Simulation summary

Q: What does ωB97X-D3(BJ) give for gaseous ScOF⁻ (doublet, anion of: fluorooxoscandium)?
A: The harmonic normal-mode frequency no. 1 of 3 counted from the lowest is 206 cm^-1, the harmonic normal-mode frequency no. 2 of 3 counted from the lowest is 545 cm^-1 and the harmonic normal-mode frequency no. 3 of 3 counted from the lowest is 917 cm^-1.

Task: estimate the r²SCAN+rVV10 result for polar Pca2₁ ZrO2 containing Sc on 6.25% of cation sites together with compensating O-site vacancies on 1.56% of O sites (stress-free, one quasi-random Zr30Sc2O63 cell, uniform polarization reversal with the polar and spacer layers swapping roles).
Answer: V/N_cation at the transition state 33.90 Å³ and calculated band-gap energy (at the transition state) 4.22 eV

Task: estimate the transition-state theory on rev-vdW-DF2//r²SCAN+rVV10 result for tetrakis(dimethylamido)hafnium adsorbed on a full inhibitor layer of butanal (bound by butanal → C4H7O* + ½ H2; 5.9 per nm²), less one molecule per cell, on pristine Mo(110) (1.54 nm² cell) (remark: not checked against measurements; with estimated vibrations).
Answer: log10 of the rate coefficient for molecular desorption in s⁻¹ at 150 °C 12.9

Task: estimate the PBE0-D3(BJ)//ωB97X-D3(BJ) result for the entrance-channel complex of the gas-phase Ru(CO)4 + SiH2Cl2 → Ru(SiH2Cl)Cl(CO)4 oxidative addition (singlet) (remark: not checked against measurements).
Answer: H_rel (298 K, separated reactants as zero) -30.3 kJ mol⁻¹

Q: What does r²SCAN give for F at the coincidence interface of Rh(111) with O-terminated α-quartz SiO2(0001) (one solute atom per 0.81 nm², matched at 13:4 surface cells, rotated by 13.9°, SiO2 strained by -1.5% and -1.5%) (remark: not checked against measurements; an idealized interface, with no sites tried inside the SiO2; a lower, rearranged form isn't counted; the host has moments that may be an artifact; the fracture surfaces are metastable; the bare oxygen-rich face may have a lower form)?
A: The free-surface segregation energy of a solute from a substitutional site in bulk Rh to the Rh fracture surface (negative if bound) is -5.15 eV.

Task: estimate the transition-state theory on r²SCAN+rVV10 result for the reaction [C4H10O2Si]H* + MoCl5 → [C4H10O2Si]MoCl4* + HCl at a full inhibitor layer of butyltrihydroxysilane (bound by Si(nBu)(OH)3 + H* → SiC4H11O2* + H2O; 2.8 per nm²) on amorphous SiO2 with 4.1 OH per 100 Å² of surface (1.45 nm² cell, gas at 10 Pa) (remark: not checked against measurements; one patch of a glass that a learned potential made; the separated products may be too high; the slab has a lower form; with estimated vibrations).
Answer: −kB d ln k_des/d(1/T) of the gaseous product at 400 °C 0.22 eV, log10 of the frequency factor for desorption of the gaseous product in s⁻¹ at 400 °C 14.3 and decadic logarithm of the rate constant for release of the gaseous product from the surface in s⁻¹ at 400 °C 12.7

Task: estimate the r²SCAN+rVV10 with PBEsol's Born charges and ε∞ result for rutile TiO2 with 1 Mg for Ti and 1 O vacancy in 8 formula units (lowest arrangement found, (001) film at +2% biaxial strain, space group Cm, the ideal rutile cell's axes a ≤ b, single domain at 0 K and fixed strain) (remark: this method missed its lab check; functionals disagree on whether it's polar; the cell is polar, so this may be a frozen ferroelectric's response; undoped rutile TiO2 comes out much too soft).
Answer: lowest eigenvalue of ε(0) 59.6, middle principal value of the diagonalised static permittivity tensor 113 and max. principal static k-value 116

Task: estimate the DD-PBE0 on HSE06 geometries result for a vacancy of P in zinc-blende GaP (F-43m) (charge -2, spin 1/2, about C2 symmetry, nucleus: P with 4 Ga at 2.34 to 2.39 Å, 4.49 Å from the atom with the most spin, mean of 2 alike) (remark: this charge is never the stable one; the isotropic part lacks core polarization).
Answer: isotropic ³¹P hyperfine coupling constant 64.1 MHz and ³¹P dipolar HFC A_dip (A∥ = A_iso + 2A_dip) 7.89 MHz

Q: What does harmonic transition-state theory on rev-vdW-DF2 give for AlH(CH3)2Cl* + Ti(CH3)Cl2* -> Ti(CH3)2Cl2* + AlH(CH3)Cl* on γ-TiAl(110) with Al termination (remark: this method missed its lab check on barriers; close to its periodic image, so may depend on the cell's size; a lower path, on which other bonds change too, may exist; the barrier may be far too high, as the path may not begin at the reactant's lowest pose; only an estimate, as no saddle converged)?
A: The log10 kb (s⁻¹ per site, unit coverages) at 300 °C is 3.6.

Q: What does r²SCAN+rVV10//rev-vdW-DF2 give for *C2H5 + *O → *CH3CH + *OH on Ru(0001) (remark: the same calculation in rev-vdW-DF2 missed its lab check)?
A: The transition-state energy relative to the separately adsorbed reactants is 1.45 eV.

Task: estimate the ωB97M-V/SMD//B3LYP-D4 with no outer waters result for the aqueous conversion of [Fe(NH3)3(OH)(H2O)]⁺ (trigonal bipyramidal, quintet) to [Fe(NH3)3(OH)]⁺ (tetrahedral, quintet) (balanced by liquid water) (remark: not checked against measurements).
Answer: ΔG°(25 °C) 2.6 kJ mol⁻¹

Q: What does scalar-relativistic r²SCAN give for an isolated Se⁰–La⁰ atom pair (lowest electronic state found, spin-unrestricted) (remark: spin-contaminated, so the true ground state's may differ)?
A: The net number of unpaired electrons at 1.5 Å is 1 and the net number of unpaired electrons at 1.6 Å is 1.

Task: estimate the ωB97M-V/SMD//B3LYP-D4 with no outer waters result for [Ta(C6H5O7)(OH)3]- in aqueous media (distorted octahedral, singlet, ligand bound by 1 alcohol O and 2 carboxyl O, protonated at carboxyl O; ligand, in any protonation state: citrate).
Answer: energy of the highest occupied molecular orbital -10.086 eV, LUMO energy (may be a diffuse state) 0.777 eV, solvation free energy (continuum model) -255.4 kJ mol⁻¹ and electric dipole moment μ (centre-of-mass origin) 9.40 D

Task: estimate the rev-vdW-DF2 result for CH3N(C)CHCN(CH)CH3 on Co(0001).
Answer: nearest-neighbour C_ads–Co_surf distance 1.86 Å, largest C-N bond length inside the adsorbate 1.46 Å, C–C bond distance in the adsorbate 1.38 Å and C–H bond distance in the adsorbate 1.14 Å

Task: estimate the HSE06 result for Mo substituting for Te beside an empty Te site in the other Te sublayer of an unsupported 2H-MoTe2 monolayer (remark: such sites, shapes and spins missed their lab check).
Answer: total magnetic moment (spin only) in charge state +2 0.0 μ_B

Q: What does rev-vdW-DF2 give for an ordered monolayer of the alkyne C6H10 (R-C≡CH → RCC* + ½ H2, R = butyl) on bare Cu(100) (3.94 molecules per nm², 1 per cell) (remark: not checked against measurements)?
A: The monolayer formation energy per molecule from the uncoated substrate and the vapor (negative values favorable) is -1.33 eV, the areal reaction energy ΔE/A (uncoated surface and gas as reference, ΔE < 0 favorable) is -5.3 eV/nm² and the bare-substrate work function is 4.84 eV.

Q: What does RPBE//rev-vdW-DF2 give for the surface reaction CH3CO_ads → CH3_ads + CO_ads over Ir(111)?
A: The activation barrier relative to the adsorbed reactant is 1.35 eV.

Q: What does r²SCAN+rVV10 give for Mg cluster with 5 atoms on H-covered Si(111), at one H per top Si atom (unreacted with the surface) (remark: this method missed its lab check; a larger cell may hold a lower, longer shape; rests on an intact structure that is metastable against reacting with the surface; the flat form may be barely stable, or a saddle)?
A: The energy of the heaped or upright form less the flat-lying form is -0.22 eV.

Q: What does harmonic transition-state theory on r²SCAN+rVV10//rev-vdW-DF2 give for the reaction Ti(N(CH3)2)(NH2)* → Ti(N(CH3)2)(NH)* + H* on N/Ti-terminated TiN(100) (remark: the same calculation in rev-vdW-DF2 missed its lab check on barriers; the barrier may be too low, as DFT didn't follow the whole path)?
A: The base-10 logarithm of the forward reaction rate constant in s⁻¹ at 200 °C is 5.1, the base-10 logarithm of the forward reaction rate constant in s⁻¹ at 300 °C is 6.4, the base-10 logarithm of the forward reaction rate constant in s⁻¹ at 400 °C is 7.4 and the log10 kb (s⁻¹ per site, unit coverages) at 300 °C is 10.0.

Task: estimate the optB86b-vdW result for a 5-layer stack of WSe2 in AbA CaC AbA BcB CaC stacking (sites lettered from the bottom, anions in capitals) (remark: not checked against measurements).
Answer: interplanar spacing across the van der Waals gap between layers 1 and 2 from the bottom 3.199 Å, interplanar spacing across the van der Waals gap between layers 2 and 3 from the bottom 3.198 Å, interplanar spacing across the van der Waals gap between layers 3 and 4 from the bottom 3.197 Å and interplanar spacing across the van der Waals gap between layers 4 and 5 from the bottom 3.198 Å

Q: What does scalar-relativistic r²SCAN give for an isolated Cr⁰–Pt⁰ atom pair (lowest electronic state found, spin-unrestricted)?
A: The spin-squared expectation value ⟨S²⟩ at 1.3 Å is 2.00, the spin-squared expectation value ⟨S²⟩ at 1.4 Å is 2.01, the spin-squared expectation value ⟨S²⟩ at 1.5 Å is 6.03, the spin-squared expectation value ⟨S²⟩ at 1.6 Å is 6.04, the spin-squared expectation value ⟨S²⟩ at 1.8 Å is 6.07 and the spin-squared expectation value ⟨S²⟩ at 2 Å is 6.16.

Q: What does PBE0-D3(BJ) on r²SCAN+rVV10 geometries give for the reaction Si-O + NH3 → Si-NH2 + H-O of one molecule with one Si-O bond in phosphosilicate glass with one P to eight Si (modelled as Si32P4O74) (at one 1.62 Å bond picked as typical, with the attacked Si bonded to 4 O, and the leaving O to 2 Si at an angle of 131° to the bond) (remark: the glass is a bond-switching model)?
A: The calculated HOMO–LUMO gap at Γ of the initial molecule-free cell is 7.79 eV, the calculated Eg (supercell, Γ, pre-reaction complex) is 6.50 eV, the calculated zone-centre energy gap of the cell at the reaction's saddle point is 6.79 eV and the calculated supercell band gap at Γ in the product state is 7.24 eV.

Task: estimate the r²SCAN on r²SCAN+rVV10 geometries result for a surface Si atom (bonded to 3 N, and to O of the adsorbate; 2.3 Å below the adsorbate-free surface's top heavy atom) beside reacted RuCpEt(CO)2 (inserted into a surface Si-N bond) on amorphous Si3N4 with NH2 and NH surface densities of 4.3 and 4.3 nm⁻², respectively (coverage 0.86 per nm²) (remark: one small patch, and a learned potential made the glass; the surface is metastable, as it has a lower form; other products may be lower).
Answer: Bader atomic charge q(Si) in the electronic ground state 3.10 e and Bader charge on core-ionised Si, counting the hole's positive charge 3.13 e

Q: What does r²SCAN give for thin melt-quenched Al2O3 film on fcc Al(100) (layer of 51 atoms per nm², mean of 2 samples, 128 Å² surface cell) (remark: not checked against measurements; a learned potential made the layer)?
A: The k∥-conserving fraction of electron reflection is 0.28 and the probability of electron reflection into another band is 0.11.

Task: estimate the PBE0-D3(BJ)//ωB97X-D3(BJ) result for the gas-phase dissociative ionization e⁻ + GeMe3(iPr) → GeMe2(iPr) + CH3⁺ + 2 e⁻ (remark: not checked against measurements).
Answer: thermochemical reaction threshold ΔE(0 K) 13.33 eV

Task: estimate the a mean-field microkinetic model on rev-vdW-DF2 (worse than guessing on published processes) result for thermal ALD of IrSi on Si-terminated IrSi(011) (axes b < a < c) from IrCp(CO)2, then SiCl4, then H2 (doses: 10 Pa for 2 s then 100 Pa for 10 s then 100 Pa for 10 s, with 5 s purges) (remark: this model missed its lab check; growth from the precursor alone may be false; the precursor already loosens a ligand as it lands; the model has no sink for the precursor's carbon, so any that stays limits growth; no growth of IrSi, with solid C favoured; that may be false, as this functional puts deposition too far uphill; not yet steady).
Answer: net GPC (Ir, 200 °C) 0.014 atoms/nm² and net GPC (Si, 200 °C) 0.0052 atoms/nm²

Q: What does ωB97M(2)//PBE0-D3(BJ) give for the gas-phase reaction Ru(guan)2 → Ru(guan) + guan (guan: N,N'-diisopropyl-2-dimethylamidoguanidinato) (remark: not checked against measurements; a ground state's spin is unsure)?
A: The BDE at 298 K is 456.3 kJ mol⁻¹.

Task: estimate the HSE06 (partly with r²SCAN force constants) + T-matrix and Boltzmann transport result for an Au substitutional on In (AuIn) in IGZO (#160) (ordered model, charge +2, no free-carrier scattering, 1e20 defects/cm³, averaged over directions) (remark: the same calculation in r2SCAN missed its lab check on dopants that give free carriers; the defect's scattering is probably a little low; the change in the bonds probably reaches beyond the atoms calculated; the real, disordered material conducts heat much less well; probably a little high, from the phonon mesh).
Answer: loss of lattice thermal conductivity (LTC) at 300 K 17 % and 300 K thermal resistivity rise due to defects 7.8 m K/kW

Task: estimate the HSE06 (partly with r²SCAN force constants) + T-matrix and Boltzmann transport result for a Ga substitutional on C (GaC) in 4H-carborundum (4H polytype, hexagonal (h) C site, charge +1, 2 unpaired electrons, no free-carrier scattering, 1e20 defects/cm³, averaged over directions) (remark: the same calculation in r2SCAN missed its lab check on dopants that give free carriers; leaves out scattering by the defect's spin or reorientation; from a small supercell, whose images affect the defect strongly).
Answer: lattice thermal conductivity κL at 300 K in the mass-only approximation for defect scattering 218 W m-1 K-1

Q: What does r²SCAN+rVV10 give for CH4* on bixbyite Y2O3(111) fluorinated with 3.1 bridging F per nm² (coverage 0.52 per nm², intact)?
A: The sum of the net atomic Bader charges over the adsorbate is -0.01 e and the vacuum-level change caused by the adsorbate is -0.08 eV.

Q: What does HSE06 give for Al at an interstitial site (Al_i) in wurtzite indium mononitride (#186) (with the pure elements as reservoirs) (remark: an unsure finite-size correction; a lower state may be missing; not checked against measurements)?
A: The defect formation enthalpy with the Fermi energy at midgap is -1.31 eV, the favoured charge state with the Fermi energy at the middle of the band gap is 3 e and the defect formation energy at the valence band maximum (q = +3) is -2.33 eV.

Task: estimate the transition-state theory on optB88-vdW//r²SCAN+rVV10 result for the reaction O-H* + Hf(NMe2)4 → O-Hf(NMe2)3* + HNMe2 (Hf(NMe2)4 = tetrakis(dimethylamido)hafnium) at a full inhibitor layer of 1,2,4-triazole (bound by triazole + OH* → C2H2N3* + H2O; 4.2 per nm²) on amorphous HfO2 with 6.7 OH per nm² (1.19 nm² cell, gas at 10 Pa) (remark: not checked against measurements; one patch of a glass that a learned potential made; with estimated vibrations).
Answer: lg(k/s⁻¹) for the reaction starting from the adsorbed state, 250 °C -0.6